Formula, Symmetry, Theory, Remark, Formation energy [eV per atom]
monoclinic Ag7Au2PdSn2, No. 8, MACE-MPA-0 (machine-learned potential), -, -0.1
monoclinic Au3Pd7, No. 12, HSE06, doubtful: it includes the strain energy of another functional's geometry, -0.1
Ag2SiSe3, P21/c, r²SCAN, -, -0.3
orthorhombic AgF3K, No. 62, r²SCAN+SOC, doubtful: it includes the strain energy of another functional's geometry, -2.0